Computed values

NbVC2 (space group No. 166)
functional: DFT-LDA
electronic DOS in a window of about ±0.2 eV centered on the Fermi energy: 0.439 states/eV per atom
mean carrier speed at the Fermi energy: 4.766 10⁵ m/s